First-principles data

r²SCAN run on V5Si (space group Cmmm) finished: mean density of states in a window of roughly ±0.4 eV centred on E_F = 0.960 states/eV per atom
HSE run on Yb₂CdS₄ (space group I4₁/amd) finished: mean density of states in a window of roughly ±0.4 eV centred on E_F = 0.532 states/eV per atom
HSEsol run on PtAgCu6 (space group P4/mmm) finished: mean density of states in a window of roughly ±0.4 eV centred on E_F = 0.181 states/eV per atom
LDA run on Ag₂MnAlS₄ (space group I4̄), neutral missing Ag atom (site 2 of 2), supercell of 32 atoms (remark: doubtful: the average over energy may be far from the value at the Fermi level itself, and can even change the other way) finished: mean density of states in a window of roughly ±0.4 eV centred on E_F = 0.376 states/eV per atom
r²SCAN run on Sc2ZrNiCu2Al3 (space group Amm2), neutral C interstitial, 36-atom cell finished: mean density of states in a window of roughly ±0.4 eV centred on E_F = 0.563 states/eV per atom
GGA-PBEsol run on Ru2CoPtAl4 (space group Cmmm), neutral Pt-on-Ru antisite, 32-atom cell finished: mean density of states in a window of roughly ±0.4 eV centred on E_F = 0.325 states/eV per atom, spin polarization ratio near the Fermi energy = 2.01 %, total magnetization of the cell = 1.03 μ_B, highest spin magnetic moment among all atomic sites = 0.373 μ_B
HISS run on Ga2AlN2As (space group Imm2), Mg substituting for Al, 1 in 5 finished: mean density of states in a window of roughly ±0.4 eV centred on E_F = 0.075 states/eV per atom
LDA run on ZrTi₄Co (space group P4/mmm), W atom occupying a Zr lattice site, 1/4 substitution finished: mean density of states in a window of roughly ±0.4 eV centred on E_F = 1.196 states/eV per atom, total magnetization of the cell = 0.005 μ_B, highest spin magnetic moment among all atomic sites = 0.002 μ_B